crystal; space group; functional; remark; electron effective mass m* [m_0]
tetragonal Ba4CaO5; I4/m; HSEsol+SOC; doubtful; 0.53
monoclinic Ba2Al2O5; C2/m; AM05; -; 0.78
SrCaI3Br; C2/m; r2SCAN; doubtful; 0.74
Sn3Ge3Se4Te2; Cm; r2SCAN; doubtful; 0.17
MgZn6O7; R3m; PBEsol; -; 0.16
orthorhombic CsSc2F7; Cmmm; optB88-vdW; -; 2.55
trigonal Ce2N2S; P-3m1; MGGAC; -; 3.42
monoclinic MgTlInCl4; Cm; LDA; -; 0.81
hexagonal Rb4Na2AsP; P-6m2; r²SCAN+D3(BJ); -; 0.15
monoclinic lutetium pyrogermanate; C2/m; LDA; -; 0.39
LuRhF6; R-3; WC; doubtful; 1.68
CaSr5As4; P-3m1; HSE06; doubtful; 0.49
rhombohedral FrBiF6; R-3; HSE06; -; 1.06
monoclinic Li2ZnBr3Cl; Cm; r2SCAN; -; 0.39
orthorhombic Ga2Al2PSbAs2; Fmm2; LDA; -; 0.13
triclinic Ba2AsP7; P1; PBEsol; -; 0.70
Ag2AlGaS2Te2; P1; BEEF-vdW; -; 0.13
monoclinic BaCuBiTe3; P2_1/m; optB88-vdW; -; 0.22
monoclinic Ge2BiInTe5; Cm; HSE06; -; 0.36
tetragonal AcSBr; P4/nmm; r2SCAN; -; 0.63
rhombohedral HgMg5S4Te2; R3; HISS; -; 0.28
hexagonal LiBrF2; P6_3/mmc; r2SCAN; -; 0.84
Na2YBiTe4; P2/m; PBEsol; doubtful; 0.19
rhombohedral NaYIn2Cl6; R3; PBEsol; -; 1.06